Computed values

## clean rutile TiO2(110) surface, N atom (in C6H18HfN3; bonded to 2 C and Hf) of reacted Hf(NMe2)4 (split into C6H18HfN3 (on O and Ti) and C2H6N (on Ti)), surface coverage 0.87 nm⁻²
r²SCAN on r²SCAN+rVV10 geometries results
remark: other products may be lower
ground-state Bader charge of N: -1.30 e
Bader charge on N in the core-hole state, including the charge of the hole: -1.20 e
change in adsorbate Bader electron population from the ground state to the core-hole state (overestimates electron transfer): 0.28

## transition state of the gas-phase ligand exchange SiHCl3 + Si(CH3)3(N(CH3)2) → SiHCl2N(CH3)2 + SiCl(CH3)3, singlet pathway
ωB97X-D3(BJ) results
absolute value of the imaginary frequency: 136 cm^-1
net charge of the first reactant fragment from Hirshfeld population analysis: -0.17 e

## adsorbate-free Rh(111) surface, ordered monolayer of the phosphonic acid C4H11O3P (R-PO(OH)2 → RPO3* + H2, R = butyl), 3.22 molecules/nm², 1 per cell
BEEF-vdW on rev-vdW-DF2 geometries results
remark: not checked against measurements
per-molecule reaction energy ΔEr (from the uncoated surface and gaseous reactant, ΔEr < 0 favorable): -0.59 eV
bare-substrate work function: 5.37 eV

## a-In–Ga–Zn–O with cation ratio In:Ga:Zn = 3:2:1, O atom (bonded to 2 In and 1 Ga; 3.94 Å from the defect) at an O vacancy (charge 0; the missing O was bonded to 3 In; nearest metals In at 1.7 Å, In at 2.0 Å, In at 2.3 Å, Ga at 3.0 Å and Ga at 3.5 Å)
LAK on r²SCAN geometries results
remark: such values missed their lab check; a learned potential made the glass
nuclear quadrupole coupling constant C_Q of ¹⁷O: 4.89 MHz

## S-covered (15.3 per nm²) rearranged C54-TiSi2(001), starting from the bare surface, removal of one surface atom as Ti(g), cell area 1.57 nm²
r²SCAN+rVV10 results
remark: not checked against measurements; a rebuilt layer, which a real surface needn't reach; an upper bound
removal energy of the most easily removed site found, with surface species providing any ligands: 7.35 eV

## bare θ-TaN(0001), ending in Ta, N atom (in C4H12NSi; bonded to 2 C and Si, and to Ta of the surface) of reacted SiMe3(NMe2) (split into C4H12NSi (on Ta), CH2 (on Ta) and H (on Ta)), surface coverage 1.12 nm⁻²
r²SCAN ΔSCF on r²SCAN+rVV10 geometries results
remark: not checked against measurements; the surface is metastable, as it has a lower form; other products may be lower
core-level N 1s binding-energy shift (relative to N bonded to 2 C and Si in gaseous SiMe3(NMe2), after adding the adsorbate-free surface's work function): 0.44 eV
initial-state term of the nitrogen 1s core-level shift (CLS) after adding the adsorbate-free surface's work function, taking nitrogen bonded to 2 C and Si in an isolated (CH₃)₃SiN(CH₃)₂ molecule as zero: 2.99 eV
final-state contribution to the N 1s core-level shift relative to N bonded to 2 C and Si in gas-phase SiMe3(NMe2) (work function of the adsorbate-free surface added): -2.55 eV

## a-In-Zn-O (cation ratio In:Zn = 5:1), In atom (bonded to 6 O; to 7 O without the defect; 3.50 Å from the defect) at an O vacancy with one H 2.1 Å away (charge -1; as H on metal; the missing O was bonded to 3 In; the metals nearest to the vacant site are In at 1.7 Å, In at 1.8 Å, In at 2.2 Å, In at 3.6 Å and In at 3.9 Å)
HSE06 on r²SCAN geometries results
remark: such values missed their lab check, which had only other elements; a learned potential made the glass; the structure isn't a minimum in HSE06; metals trap two of the electrons, and in HSE06 such forms are almost never as stable as charge +1
¹¹⁵In NMR quadrupolar coupling parameter C_Q: 191 MHz

## phosphorus adatom on titanium (0001)
PBEsol results
remark: the program warned about an electronic state
distance to the closest Ti atom at the transition state for the easiest surface hop: 2.37 Å
saddle-point height over the outermost atom of the clean surface, lowest-energy hopping path: 1.74 Å
Hirshfeld spin moment (absolute value) of the diffusing adatom at the top of the lowest hopping barrier: 0.00 Bohr magnetons

## zinc-blende SiGe [F-43m], interstitial Zn, an ordered alloy, charge +1, spin 1/2, about Td symmetry, nucleus: Ge with 4 Si at 2.40 to 2.41 Å, 4.9 Å from the atom with the most spin, mean of 4 alike
HSE06 results
N↑ − N↓ in the atom's Voronoi cell: 0.040 electrons
atomic s spin population ρs (PAW sphere): 0.008 electrons
local p-channel spin population (PAW-sphere projection): 0.020 electrons

## beta-trisilicon tetranitride, vanadium at the Si position, charge 0, spin 1/2, about Cs symmetry, nucleus: V with 4 N at 1.84 to 1.87 Å, part of the defect and with the most spin
DD-PBE0 on HSE06 geometries results
remark: not checked against measurements
quadrupole coupling constant e²qQ/h for ⁵¹V: 6.15 MHz

## N on O's site with added F near the interface of amorphous HfO2 on amorphous In2O3, 5.5 Å into the amorphous In2O3 from interface 1
HISS results
remark: one site in one model; one charge is only metastable; the glass itself may hold the carrier; includes a wider rearrangement of the stack; an unsure charge correction; its depth differs with its charge; the same calculation in HSE06 missed its lab check
(+6/+5) charge transition level above the VBM of amorphous In2O3: 3.21 eV

## alpha-quartz silicon dioxide [P3221], vacancy on the O sublattice neighboring Zr at the Si position, total magnetic moment 0 μB for q = 0 and 1 μB for q = -1
DD-r²SCAN results
remark: such values missed their lab check
reorganisation energy λ for q = 0, starting at the q = -1 equilibrium geometry: 1.14 eV
mean number of phonons emitted (Huang–Rhys factor) on relaxing in charge state 0 from the charge -1 geometry: 26
energy of the effective phonon mode at charge 0, 1D configuration coordinate for the 0/-1 transition: 35 meV
reorganisation energy λ for q = -1, starting at the q = 0 equilibrium geometry: 1.11 eV
mean number of phonons emitted (Huang–Rhys factor) on relaxing in charge state -1 from the charge 0 geometry: 25
energy of the effective phonon mode at charge -1, 1D configuration coordinate for the 0/-1 transition: 35 meV

## atomic C on the Al-terminated γ-TiAl(110) surface, indices of the four-atom cell, 1.5 C atoms/nm², most stable site
r²SCAN+rVV10 on rescaled rev-vdW-DF2 geometries results
remark: the same calculation in rev-vdW-DF2 missed its lab check on pure metals; the slab may have a lower magnetic state
reaction energy ΔE for CH4(g) + * → C* + 2 H2(g) (negative if exothermic): 1.34 eV

## amorphous In-Ga-Zn oxide (In:Ga:Zn = 10:1:1), O atom (bonded to 2 In, 1 Ga and 1 Zn; 3.51 Å from the defect) at interstitial H (charge -1; as a hydroxyl; nearest metals Ga at 2.4 Å, In at 2.6 Å, In at 2.7 Å, In at 2.7 Å and In at 3.2 Å)
LAK on r²SCAN geometries results
remark: such values missed their lab check; a learned potential made the glass; metals trap two of the electrons, and in HSE06 such forms are almost never as stable as charge +1; includes a lasting rearrangement of the glass
nuclear quadrupole coupling constant C_Q of ¹⁷O: 2.33 MHz

## amorphous Si40O70 (SiOₓ, x = 1.75), reaction Si-O + HCl → Si-Cl + H-O of one molecule with one Si-O bond, for one representative 1.63 Å Si–O bond, attacked Si coordinated by 4 O, leaving O by 2 Si, Si–O–Si angle 137°
PBE0-D3(BJ) on r²SCAN+rVV10 geometries results
remark: the same calculation in r2SCAN+rVV10 missed its lab check on reaction energies; the glass is a bond-switching model
energy change on reaction, starting from the free gas and the gas-free glass (negative when favoured): 0.93 eV

## near-interface Sn_Si in SiO2/4H-SiC (polar faces), 1.2 Å into the amorphous SiO2 from interface 2, the C face, (000-1), of 4H-SiC against SiO2, at a site bonded to 1 C + 3 O
HSE06 results
remark: one site in one model; its depth differs with its charge; this method missed its lab check
C-13 A_iso for the atom with the most unpaired spin in the -1 charge state: 123.7 MHz

## Au at the Σ3 (111)[1-10] symmetric tilt grain boundary in bcc Mo, one solute atom per 0.69 nm²
RPBE results
remark: only its sign in r2SCAN was checked against measurements
Rice-Wang embrittlement energy per solute atom, signed negative for embrittlers and positive for cohesion enhancers, solute not redistributed after cleavage: -0.59 eV

## Si4O5N2 on Si(001), Si dangling bond (backed by three Si, a model of the Pb1 centre) with added S near the interface, in the silicon, 1.1 Å away from interface 2
r²SCAN results
remark: one site in one model; a lower structure may be missing; the passivant also bonds to other atoms; the same calculation in HSE06 missed its lab check
+1/0 CTL with respect to the VBM of Si: 0.32 eV
0/-1 CTL with respect to the VBM of Si: 0.60 eV

## Cd-doped wurtzite ZnS with Cd on 33.3% of cation sites, fully relaxed, one Zn32Cd16S48 SQS, lowest unconstrained polarization switching pathway found for 48 f.u.
HSE06 on r²SCAN+rVV10 geometries results
calculated bandgap energy (at the transition state): 2.93 eV

## indium(III) antimonide (InSb), Bi at the In position
DD-RSH-CAM results
remark: an unsure finite-size correction; spin-orbit coupling matters here, and is left out; a lower state may be missing; this method missed its lab check
(+/0) defect level above the top of the valence band: 0.37 eV
donor ionization energy (+/0): 0.07 eV

## gas-phase dissociation Sc(OH)(OiPr)2⁻ → Sc(OH)(OiPr)⁻ + OiPr
ωB97M-V//ωB97X-D3(BJ) results
remark: not checked against measurements
0 K dissociation energy: 4.48 eV

## a-Ga-Zn-O (cation ratio Ga:Zn = 2:1), O vacancy (charge +1)
HSE06 on r²SCAN geometries results
remark: not checked against measurements; a learned potential made the glass; such forms are almost never the stable ones; some sites may ionize in a larger cell
site-averaged root-mean-square width of the overall ESR hyperfine envelope from In, Ga and H nuclei (33 sites): 83.1 mT
total In, Ga and H hyperfine broadening of the ESR signal (1σ), lowest of 33 sites: 3.7 mT
rms width of the whole ESR spectrum from In, Ga and H hyperfine splittings (largest of 33 sites): 137.9 mT
spread in overall ESR rms width from combined In, Ga and H hfs (1σ over 33 sites): 31.5 mT

## aqueous-phase reaction of HF2⁻ with Si(SiH3)(OH)2-SiH3 (Si cluster model) that breaks the Si-Si bond, associative pathway, 4 additional explicit waters, etchant concentration 1 mol/L
PBE0-D3(BJ)/SMD//B3LYP-D4 results
remark: this method missed its lab check; in ωB97M-V/SMD it lies below a neighboring minimum, so is no barrier from that side
ΔG(TS4) vs. separated reactants (3 H transfers, 25 °C): 26.4 kJ/mol

## 4H-carborundum, P at the Si position neighboring Cl at the C position, 4H polytype, charge -1, spin 1/2, on the hexagonal site of C and the quasi-cubic site of Si, about C1 symmetry, nucleus: Si with 3 C at 1.83 to 1.84 Å and 1 Cl at 2.41 Å, with the most spin
PBEsol on HSE06 geometries results
remark: the isotropic part lacks core polarization
isotropic ²⁹Si hyperfine parameter A_iso: -69.6 MHz
A_dip(²⁹Si) (A∥ = A_iso + 2A_dip): -33.7 MHz